| Compound | Case | Theory | Remark | IAO atomic charge of gallium in the electronic ground state [e] |
|---|---|---|---|---|
| Al2O3-on-GaN heterostructure with (0001) substrate orientation | Ga atom (bonded to 1 O at 1.93 Å and 3 N at 1.93 to 1.95 Å; bonded to the added O; 1.6 Å into the GaN from the interface at the N face (000-1) of GaN) at an N dangling bond (backed by three Ga) with O in place of the N (charge 0; 1.2 Å into the GaN from the interface at the N face (000-1) of GaN) in a stack | HSE06 | one small model of the interface; the glass has partly ordered | 0.92 |
| Al0.25Ga0.75N with Si3N4 films on its polar faces | Ga atom (bonded to 4 N at 1.92 to 1.95 Å; 2.2 Å from the defect's centre; 6.0 Å into the Al0.25Ga0.75N from the interface at the metal face (0001) of Al0.25Ga0.75N) at interstitial H (charge +1; 3.9 Å into the Al0.25Ga0.75N from the interface at the metal face (0001) of Al0.25Ga0.75N) in a stack | HSE06 | one small model of the interface | 0.87 |
| amorphous Al2O3 on amorphous InGa3Zn2O8 | Ga atom (bonded to 3 O at 1.86 to 1.98 Å and 1 Zn at 2.39 Å; 1.4 Å from the defect's centre; 0.6 Å into the amorphous InGa3Zn2O8 from the interface) at an O vacancy (charge 0; 0.2 Å into the amorphous InGa3Zn2O8 from the interface) in a stack | HSE06 | one small model of the interface | 0.41 |